DFT results

formula  space group  system  functional  remark  result
Al2 Ba1 Sn2  P4/nmm  (100)-oriented surface, d_slab = 7.6 Å  DFT-r2SCAN  -  surface energy σ 0.47 J m⁻²
sudovikovite (platinum diselenide)  -  -  r²SCAN+rVV10  -  electronic density of states near the Fermi level (within about 0.4 eV) 0.261 states/eV per atom
N1 O2 Zr8  -  (10-10) surface slab, approximately 12 Å thick, indexed in the ordered unit cell, with S on the outermost O sites  DFT-HSE06  -  electronic density of states near the Fermi level (within about 0.2 eV) 0.587 states/eV per atom
Pb1 Se1 Sn1 Te1  R-3m  Br_Te center (next to 6 Sn), site fraction 1/8  DFT-r2SCAN  -  cell length a 4.449 Å; length of lattice vector c 43.37 Å; ⟨d_NN⟩ (dopant site, 6-fold coordination) 3.252 Å; relative variation of the volume per atom 0.278 %
Y2Rh2Au  P4/mbm  (100) surface, 10.7 Å film  DFT-HSE06  -  calculated VBM–CBM gap 0.00 eV
Cu2 Ge1 O4  C2/c  vanadium incorporated on the Ge sublattice, site fraction 1/4  DFT-r2SCAN  -  cell length a 7.896 Å; lattice parameter b 7.892 Å; length of lattice vector c 6.293 Å; ⟨d_NN⟩ (dopant site, 4-fold coordination) 1.738 Å; relative variation of the volume per atom 0.662 %
Cu2 P3 Zr2  P-1  O_P center (next to 4 Cu and 3 Zr), site fraction 1/12  DFT-PBEsol  -  ΔE_sub -1.14 eV
Cd1 K1 Na1 S4 Sn1  I-4  (100)-oriented surface, d_slab = 17.4 Å  sX-LDA  -  calculated VBM–CBM gap 2.42 eV
Ag1 F6 Fr2  Fm-3m  Cu_i^{0} center, 36-atom simulation cell, with respect to the elemental phases  DFT-PBEsol  doubtful: the cells may be in different spin or electronic states, so their differences needn't come from the stated change  formation energy E_f -5.60 eV
C3 Ge4 Si5  P3m1  Va_Si^{0} center (site 4 of 5), 48-atom simulation cell, with respect to the elemental phases  r²SCAN+D3(BJ)+SOC  doubtful: it includes the strain energy of another functional's geometry  formation energy E_f -0.46 eV
La2Pd3InSi4  P-4m2  -  DFT-r2SCAN  -  cell length a 4.292 Å; length of lattice vector c 10.41 Å
Be1 Hg5 Te6  Cm  Au_Hg center (site 1 of 3), site fraction 1/15  DFT-r2SCAN  -  ΔE_sub 0.68 eV
chalcopyrite InGaSb2  -  -  DFT-PBEsol  -  B_0 47 GPa
As3 In8 P5  Cm  -  MACE-MPA-0+D3(BJ) (machine-learned potential)  -  G_Hill 25.47 GPa; aggregate Young's modulus Y (VRH) 67.84 GPa; Hill-averaged Poisson ratio 0.332; Vickers hardness H_V from an empirical formula 3.846 GPa
NiAl6  R-3  -  DFT-HSE06  -  electronic density of states near the Fermi level (within about 0.4 eV) 0.295 states/eV per atom
magnesium aluminum oxide spinel  Fd-3m  Mo_Al center, site fraction 1/16  DFT-r2SCAN  doubtful: two programs disagree under PBEsol  highest spin moment of any atom 1.917 Bohr magnetons
C4 Nb1 Ta2 Ti1  P4/mmm  Nb_Ta^{0} center, 32-atom host supercell  HSE12  -  electronic density of states near the Fermi level (within about 0.4 eV) 0.246 states/eV per atom
Hf1 Li4 Pb4 Rh4 Ti3  P-43m  -  EV93  -  n_e − n_o 0.000
Mo4 S4 Se6 W1  -  atomically thin sheet  DFT-r2SCAN  doubtful  electron affinity χ 4.24 eV
Al4 In1 Sb5  Imm2  -  DFT-r2SCAN  -  hole conductivity effective mass (directional harmonic mean) 0.201 m₀; median of the optical transition energies 3.812 eV
Sc8P3S4  C2/m  neutral Sc vacancy (next to 3 P and 3 S), 30-atom cell, from the pure elements  MACE-MPA-0 (machine-learned potential)  -  formation energy E_f 2.91 eV
TaPt2  I4/mmm  (110) surface, 11.9 Å film  rev-vdW-DF2  -  electronic density of states near the Fermi level (within about 0.2 eV) 0.498 states/eV per atom
BaIrNiCu  R3m  (11-20) surface, 4.2 Å film  HISS  doubtful  work function 3.57 eV
C6 Hf2 Ta3 V1  P3m1  -  DFT-HSE06  -  electronic density of states near the Fermi level (within about 0.4 eV) 0.234 states/eV per atom